At the scalar-relativistic ωB97M-V level, a pair of neutral C and Zr atoms in vacuum (lowest electronic state found, classical scattering by the repulsive part of the potential, by centre-of-mass energy) (remark: not checked against measurements) shows a diffusion cross-section Q⁽¹⁾ at E = 100 eV of 2.46 Å², a diffusion cross-section Q⁽¹⁾ at E = 300 eV of 1.45 Å², a diffusion cross-section Q⁽¹⁾ at E = 1000 eV of 0.669 Å² and a diffusion cross-section Q⁽¹⁾ at E = 3000 eV of 0.290 Å².